Simulation summary

Compound & Space group & Functional & Result \\
\hline
Ti5Co2 & C2/c & r2SCAN & colour CIELAB (L*) 78; colour CIELAB (a*) 2; colour CIELAB (b*) -2; colour CIELAB (C*) 3 \\
Ba2NiAu & Amm2 & r2SCAN & volume 31.6 Å³/atom \\